{"compound": "K2SCl6", "space_group": "Fm-3m, no. 225", "method": "PET-MAD-S 1.6+D3(BJ) (machine-learned potential)", "formation energy [eV per atom]": -1.28}
{"compound": "L21 TiCu2Al", "system": "Na dopant on a Cu site (Na_Cu), 1 in every 16 substituted", "method": "HSE03", "density of states within about 0.4 eV of the Fermi level [states/eV per atom]": 0.359}
{"compound": "Ba2PtInO6", "space_group": "Fm-3m", "system": "neutral O vacancy, 30-atom cell, from the pure elements", "method": "PBEsol", "formation energy [eV]": 2.42}
{"compound": "Zn2AlNO2", "space_group": "Cmc21, no. 36", "method": "MACE-MPA-0 (machine-learned potential)", "volume [Å³ per atom]": 11.7}
{"compound": "SrSn2Se3", "space_group": "P-3m1, no. 164", "system": "As dopant on a Se site (As_Se) (next to 6 Sn), 1 in every 12 substituted", "method": "PBE0-1/3", "remark": "doubtful", "theoretical widest gap near the Fermi level [eV]": 0.682, "net spin moment of the cell [μB]": 0.500, "largest spin moment on one atom [μB]": 0.043}
{"compound": "TiVFeCo", "space_group": "F-43m, no. 216", "system": "neutral vanadium-on-Ti antisite, 32-atom simulation cell, with respect to the elemental phases", "method": "r2SCAN", "remark": "doubtful", "formation energy [eV]": 0.47}
{"compound": "CaCu2P2", "space_group": "P4/nmm, no. 129", "method": "MACE-MPA-0 (machine-learned potential)", "formation energy [eV per atom]": -0.55}
{"compound": "AgGaBr2I2", "space_group": "P1", "system": "neutral Ga-on-Ag antisite, 30-atom cell, from the pure elements", "method": "r2SCAN", "formation energy [eV]": 0.27}
{"compound": "Ba2BiAs5", "space_group": "Cm", "method": "HSE06", "remark": "doubtful: it includes the strain energy of another functional's geometry", "energy of mixing from BaAs3 and BaBi3 in the C2/m structure [meV/atom]": 5.983}
{"compound": "Sr2OsH6", "space_group": "Fm-3m", "system": "neutral Os interstitial, 72-atom cell", "method": "LDA", "remark": "doubtful: the moment doesn't fit the electron count, so bands are partly filled on this k-mesh", "net spin moment of the cell [μB]": 0.556, "largest spin moment on one atom [μB]": 0.230}
{"compound": "Zr2Cu2Zn", "space_group": "P4/mbm, no. 127", "method": "vdW-DF3-opt2", "density of states within about 0.4 eV of the Fermi level [states/eV per atom]": 0.935}
{"compound": "Y2Pt5Cu5", "space_group": "Pmmm", "method": "r2SCAN", "density of states within about 0.4 eV of the Fermi level [states/eV per atom]": 0.362}
{"compound": "LiLuSTe(11-20) surface", "space_group": "P3m1, no. 156", "system": "film 12.2 angstroms in thickness", "method": "HISS+SOC", "theoretical band gap [eV]": 2.94}
{"compound": "Mn4CuS8", "space_group": "F-43m", "method": "WC", "remark": "not the ground state", "magnetic moment [μB per atom]": 0.86}
{"compound": "AlB2-type TaB2", "space_group": "P6/mmm", "system": "(11-20) surface, 4.6 Å film", "method": "PBEsol", "surface energy [J/m²]": 2.95}
{"compound": "HfTi2VO8", "space_group": "Cm", "system": "neutral O vacancy (site 3 of 8), 36-atom cell", "method": "r2SCAN+D3(BJ)", "net spin moment of the cell [μB]": 5, "largest spin moment on one atom [μB]": 1.423}